Task: estimate the r2SCAN+rVV10 result for TlCu2I3 (space group Cmcm).
Answer: calculated band gap 2.12 eV

Task: estimate the DFT-r2SCAN result for CGd₃NO (space group P3m1).
Answer: calculated band gap 0.00 eV